Calculated properties

B in place of one Si atom in the top plane of the Mo/Si-terminated tetragonal MoSi2(110) surface, B relaxes off the site | r2SCAN+rVV10 on rescaled rev-vdW-DF2 geometries (remark: the same calculation in rev-vdW-DF2 missed its lab check on pure metals) | formation energy of substitutional B at the Si site relative to BH₃(g) − 3/2 H₂(g) and Si(s) 0.21 eV | segregation energy ΔE_seg referenced to a like site 4.5 Å beneath the surface (negative values favour this site) -0.56 eV
Ne–Ir pair (neutral atoms, isolated), state: lowest found, energy reference: free atoms | scalar-relativistic Hartree-Fock (remark: not checked against measurements; lacks spin-orbit coupling, which matters here) | interaction potential at an internuclear distance of 2.6 Å 0.408 eV | interaction potential at an internuclear distance of 2.8 Å 0.248 eV
the gas-phase reaction [BaI2]2 → 2 BaI2 | r2SCAN-D4//PBE0-D3(BJ) (remark: not checked against measurements) | ΔH_298K of dissociation 204.0 kJ mol⁻¹
Ta₄N₃ (No. 139), vacancy-mediated nickel diffusion, alloy with ordered site occupancy, diffusing atom at a Ta lattice site, forming a pair with a missing Ta atom | r2SCAN (remark: not checked against measurements) | binding energy of the solute–vacancy pair (positive values mean binding) 0.42 eV